{"formula": "rock salt AlN with Ca on 4.17% of the cation sites and Ge on 4.17% of the cation sites", "case": "stress-free, one quasi-random Al44Ca2Ge2N48 cell", "xc": "HSE06 on r²SCAN+rVV10 geometries", "remark": "the same calculation in r2SCAN+rVV10 missed its lab check", "ΔE vs. wurtzite (B4) [meV per formula unit]": 347.9}
{"formula": "P replacing Co at the coincidence-site interface joining the (001) face of B20 CoSi to the Ta-terminated (0001) face of WC-structured TaN", "case": "most compressed Co site, solute density 1/1.54 nm⁻², coincidence cell 8:21, twist 0°, ε(TaN) = -0.5%, -1.5%", "xc": "r2SCAN meta-GGA", "remark": "not checked against measurements; an idealized interface, with no sites tried inside the TaN; r2SCAN probably overstates its magnetism; a lower, rearranged form isn't counted; the host has moments that may be an artifact; the interface was relaxed in a higher electronic state", "segregation energy relative to a substitutional site in bulk CoSi (negative = favorable segregation) [eV]": -0.70}
{"formula": "amorphous mixed oxide of indium, gallium and zinc in the atomic proportions 1:1:2", "case": "In atom (bonded to 6 O; 3.28 Å from the defect) at interstitial H (charge +1; as a hydroxyl; nearest metals Zn at 2.4 Å, In at 2.6 Å, In at 2.7 Å, Zn at 2.9 Å and Zn at 3.0 Å)", "xc": "r2SCAN meta-GGA", "remark": "such values missed their lab check, which had only other elements; a learned potential made the glass", "¹¹⁵In C_Q [MHz]": -165, "quadrupolar asymmetry parameter ηQ": 0.82}
{"formula": "titanium aluminide", "sg": "#123", "case": "Cl randomly substituted for Al, defect-to-lattice-site ratio 5.9:100, corresponding to 12% of the aluminum positions", "xc": "LDA on PBEsol geometries", "remark": "many defects may have changed form on relaxing", "N(EF) [states/(eV atom)]": 0.88}
{"formula": "gaseous SiEt(OMe)3", "case": "name: ethyltrimethoxysilane", "xc": "G0W0@ωB97X-D3(BJ)//ωB97X-D3(BJ)", "EB of occupied level 1 (numbered from the HOMO, degenerate levels grouped) [eV]": 10.4, "EB of occupied level 2 (numbered from the HOMO, degenerate levels grouped) [eV]": 10.9, "EB of occupied level 3 (numbered from the HOMO, degenerate levels grouped) [eV]": 11.4, "EB of occupied level 4 (numbered from the HOMO, degenerate levels grouped) [eV]": 11.7, "EB of occupied level 5 (numbered from the HOMO, degenerate levels grouped) [eV]": 12.1, "EB of occupied level 6 (numbered from the HOMO, degenerate levels grouped) [eV]": 12.6}
{"formula": "Si–H bond of Si(GeH3)3–H, a SiGe cluster model, cleaved by HF2⁻ with NH4⁺ in water", "case": "extra explicit H2O: 3, etchant: 1 mol/L, preassociated, mechanism: associative", "xc": "ωB97M-V/C-PCM//B3LYP-D4", "remark": "this method missed its lab check", "ΔG‡ at 25 °C (maximum rise in G from the reactants or any prior minimum) [kJ mol⁻¹]": 95.0, "log₁₀(k_TST/s⁻¹) per bond (25 °C, [preassociated etchant] = 1 M)": -3.9}
{"formula": "C-doped Pca2₁ Hf0.5Zr0.5O2 with C substituting on 3.12% of the anion sublattice and compensating O vacancies on 3.12% of O sites", "case": "stress-free cell, one SQS of composition Hf16Zr16C2O60, uniform +P to -P reversal, polar ↔ spacer layers", "xc": "HSE06 on r²SCAN+rVV10 geometries", "remark": "not checked against measurements", "switching barrier Eb [meV per formula unit]": 49.3}
{"formula": "the reaction SiH3CH3* → SiH2CH3* + H* on Ni/Si-terminated NiSi(111) precovered with 0.6 iPr-dad per nm²", "case": "1.54 nm² cell, iPr-dad: 1,4-diisopropyl-1,4-diazabutadiene", "xc": "optB88-vdW//rev-vdW-DF2", "remark": "the same calculation in rev-vdW-DF2 missed its lab check on clean surfaces' barriers; the saddle is mainly another motion than the bond's breaking", "reverse barrier height, Eb,rev, from products at infinite separation on the surface [eV]": 1.47, "transition-state energy referenced to the vapor-phase reactant [eV]": -0.18}
{"formula": "Mg3CdTe4", "sg": "#215", "case": "Si at the Cd position (Si_{Cd}), alloy with ordered site occupancies", "xc": "HSE06 hybrid DFT", "ZPL position for hole capture by a center of charge 0 [eV]": 1.44, "lattice reorganization energy λ (h⁺ capture, initial q = 0) [eV]": 0.42, "mean energy of the phonons coupled to hole capture by a centre of charge 0 [meV]": 20, "lower limit of the Huang-Rhys parameter for hole capture at q = 0": 21.4, "ΔEb (classical, nonradiative hole capture, q = 0) [eV]": 0.62, "Eem (radiative h⁺ capture, initial charge 0) [eV]": 1.02}
{"formula": "Sn on Zn's site near the interface of amorphous Al2O3 on amorphous InGaZn4O7", "case": "1.4 Å into the amorphous InGaZn4O7 from interface 2, at a site bonded to 4 O, Fermi level at the VBM of amorphous InGaZn4O7, against grey Sn and hcp Zn", "xc": "HISS", "remark": "one site in one model; a hybrid's energy for a metal is a doubtful reference; not checked against measurements", "ΔEf, charge state +1 [eV]": -0.80, "ΔEf, charge state 0 [eV]": 1.46}
{"formula": "the reaction CHNH2* → CNH2* + H* on Al-terminated NiAl(100)", "xc": "RPBE//rev-vdW-DF2", "Ea from the adsorbed reactant [eV]": 1.32}
{"formula": "hydroxylated m-ZrO2 (001) surface, bridging OH density 7.5 nm⁻², following replacement of 3.7 OH nm⁻² by Br", "case": "1.07 nm² surface cell", "xc": "rev-vdW-DF2//r²SCAN+rVV10", "shift of the vacuum level from the unmodified surface, relative to the potential deep in the slab [eV]": 0.84}
{"formula": "amorphous gallium-zinc oxide (2:1 Ga:Zn)", "case": "O atom (of a hydroxyl; neighbours Ga at 1.88 Å (which has 5 O), Zn at 2.09 Å (5 O); H at 0.966 Å; 0.97 Å from the defect) at interstitial H (charge -1; as a hydroxyl; nearest metals Ga at 2.4 Å, Zn at 2.7 Å, Ga at 2.7 Å, Ga at 3.0 Å and Zn at 3.1 Å)", "xc": "HSE06 ΔSCF on r²SCAN geometries", "remark": "a learned potential made the glass; metals trap two of the electrons; without the cell's charged background, about 0.2 eV higher per unit of positive charge", "ΔBE(O 1s) relative to the O mean in the defect-free film [eV]": 0.68}
{"formula": "tetragonal (P42/nmc) HfO2 with In on 6.25% of the cation sites and compensating vacancies on 1.56% of the O sites", "case": "clamped to the polar phase's (111) plane at -2% biaxial strain, in its own lowest orientation, one quasi-random Hf30In2O63 cell", "xc": "r2SCAN meta-GGA", "remark": "the same calculation in r2SCAN+rVV10 missed its lab check; the tetragonal cell is distorted, and is tetragonal only on average", "ΔE relative to the polar Pca2_1 film [meV per formula unit]": 9.6}
{"formula": "thermal ALD of Ni on Ni(111) from Ni(tmeda)Cl2, then O2", "case": "doses: 10 Pa for 2 s then 100 Pa for 10 s, with 5 s purges, tmeda: tetramethylethylenediamine", "xc": "a mean-field microkinetic model on RPBE//rev-vdW-DF2 (worse than guessing on published processes)", "remark": "this model missed its lab check; the growth of metal is probably false, as such processes give oxides; the model has no sink for the precursor's carbon, so any that stays limits growth; the precursor may be bound too weakly, as this method favours another spin; no growth of Ni; that may be false, as this functional puts deposition too far uphill", "net per-cycle Ni growth at 400 °C [atoms/nm²]": 0.00}
{"formula": "Bi segregated at the Σ9 (221)[1-10] symmetric tilt grain boundary in bcc Mo", "case": "one segregated atom for every 0.89 nm² of boundary", "xc": "RPBE", "remark": "only its sign in r2SCAN was checked against measurements", "change in ideal work of separation per segregant atom, Rice-Wang thermodynamic model, segregant remaining at its as-fractured site (negative if embrittling) [eV]": -1.85}